r²SCAN run on Y3PdAuAgIn3 (space group P3), neutral Y vacancy, 27-atom cell finished: average outward displacement of the defect's nearest neighbors = -0.062 angstrom, max. displacement of host atoms = 0.405 angstrom
PBEsol run on CeNiSi4 (space group No. 63) finished: atomic volume = 15.7 Å³ per atom
HSE06 run on Zr2RuZn (space group No. 123) (remark: doubtful) finished: avg. Fermi velocity v_F = 4.277 10⁵ m/s
r²SCAN run on Ta2VFe (space group No. 225), (110) surface plane, thickness t = 4.3 Å finished: near-Fermi-level density of states (DOS, window half-width ≈ 0.2 eV) = 1.015 states/eV per atom
r²SCAN run on Ti2NbMoC4 (space group No. 166), (11-20) surface plane, thickness t = 6.1 Å finished: average nearest-neighbor distance ⟨d_NN⟩ = 2.055 angstrom, slab thickness between the outermost nuclei = 4.628 angstrom, minimum interatomic distance = 1.985 angstrom
HSE06 run on MgZnSSe (space group No. 6), substitutional Ga impurity at the Zn site (GaZn) (next to 1 S and 3 Se), with 25% gallium finished: computed largest energy gap near the Fermi level = 2.122 eV, computed energy separation between the highest filled and lowest empty states = 0.000 eV
PBEsol run on TaNb2Si6 (space group C222) finished: near-Fermi-level density of states (DOS, window half-width ≈ 0.2 eV) = 0.384 states/eV per atom
PBEsol run on MgMn4ZnSe6 (space group No. 38) finished: atomic volume = 22.9 Å³ per atom
HSE06 run on Ta2VPd9 (space group P4/mmm) (remark: not the ground state) finished: largest on-site spin moment = 2.499 Bohr magnetons
PBEsol run on BaMg2AgGa (space group I4mm), neutral Ga-on-Ag antisite, 25-atom cell, from the pure elements finished: formation energy E_f = -0.49 eV
r²SCAN run on In3Ga2As2Sb3 (space group No. 119), (100) surface plane, thickness t = 6.6 Å finished: valence band maximum below the vacuum level = 4.64 eV
HSE06 run on CsNaHgF6 (space group No. 149), (11-20) surface plane, thickness t = 8.9 Å finished: computed minimum direct band gap = 0.431 eV